Calculated properties

Formula, Space group, Method, Remark, Formation energy [eV per atom]
AlB3N3As, Pm, PET-OMAD-S (machine-learned potential), doubtful: it includes the strain energy of another functional's geometry, -0.6
Pt2Se3, Cmcm, LDA, doubtful: it includes the strain energy of another functional's geometry, -0.2
GaAlNSb, Pmc2_1, r2SCAN, -, -0.3
ScAl3C3, P6_3/mmc, SCAN+rVV10, doubtful: it includes the strain energy of another functional's geometry, -0.5
Mn2FeNi9, P-3m1, r2SCAN, -, -0.2
Ni3Mg, I4/mmm, TM, doubtful: it includes the strain energy of another functional's geometry, 0.0
MnRu4CuGa2, P4/mmm, PBEsol, -, -0.1
Ca2MgHgAs4, I-4m2, AM05, doubtful: it includes the strain energy of another functional's geometry, -0.7